According to r²SCAN+rVV10, an Te/Te-interfaced GaSe-type Ga2SeTe bilayer, atomic planes Se-Ga-Ga-Te-Te-Ga-Ga-Se from the bottom, sliding AbbA BccB to AbbA CaaC (stacking order: bottom → top, anions: uppercase) (remark: not checked against measurements) has a sliding barrier per area of 1.149 meV/Å², a 2D elastic constant C11 of one layer of 72.2 N/m and a 2D elastic constant C12 of one layer of 17.4 N/m.